Computed values

At the r²SCAN ΔSCF on r²SCAN+rVV10 geometries level, a surface Ru atom (bonded to 9 Ru, and to O of the adsorbate; 1.2 Å below the adsorbate-free surface's top heavy atom) beside intact adsorbed SO2 on (2×2)-O_hcp/Ru(0001) at θ_O = 0.25 (coverage 0.99 per nm²) shows a Ru 3d5/2 binding energy (referenced to the Fermi level, calibrated to one measured line) of 279.72 eV, a ΔE<sub>B</sub>(Ru 3d5/2) relative to the substrate line of -0.28 eV, a Ru 3d5/2 core-level shift excluding final-state screening, relative to the same line of the substrate of -0.22 eV and a final-state contribution to the Ru 3d5/2 core-level shift relative to the substrate peak of -0.06 eV.
At the PBEsol ΔSCF on r²SCAN+rVV10 geometries level, a Ru atom (bonded to 8 C) of intact adsorbed RuCpEt(CO)2 on hydroxylated m-ZrO<sub>2</sub>(-111) slab with 4.5 bridge-bonded OH per nm² of surface (coverage 0.75 per nm²) (remark: its lab check passed, but had no case like this; its calibration, in a metal, may not carry over; less sure for a transition metal in a compound) shows a Ru 3d5/2 binding energy (referenced to the vacuum level of the adsorbate-free surface, calibrated to one measured line) of 286.83 eV.
At the RPBE ΔSCF on r²SCAN+rVV10 geometries level, a Ru atom (in O3Ru; bonded to 3 O, and to Si and 2 Co of the surface) of reacted RuO4 (split into O3Ru (on Co and Si) and O (on Co and Si)) on clean CoSi<sub>2</sub>(111) with the surface stacking sequence Si/Co/Si (coverage 0.91 per nm²) (remark: its lab check passed, but had no case like this; its calibration, in a metal, may not carry over; other products may be lower; less sure for a transition metal in a compound) shows a Ru 3d5/2 binding energy (referenced to the Fermi level, calibrated to one measured line) of 279.94 eV.